Simulation summary

Within HSE06 on r2SCAN geometries, the recoil ejection of F from the surface of OH/H-terminated Si(100)-(2×1) (one of each per dimer, all OH on the same side of the row) after replacement of 1.7 OH per nm² by F (F coordinated to 1 Si of the surface, topmost atom 0.66 Å higher, F kicked straight out along the normal, lateral cell area 1.18 nm², 0 K) (remark: the same calculation in r2SCAN missed its lab check on differences between elements' cohesive energies) is found to have an unrelaxed removal energy of neutral F (all atoms fixed) of 5.69 eV.